DFT results

| compound | symmetry | functional | bulk modulus [GPa] |
|---|---|---|---|
| NbMo$_{3}$Pd$_{8}$ | C2/m | DFT (PBEsol) | 244 |